Calculated properties

With DD-RSH-CAM, we obtain for interstitial Ta in HfZrO4 (P-1) (an ordered alloy) a distance from the Ta atom to its nearest neighbour, O (charge -1) of 2.08 Å.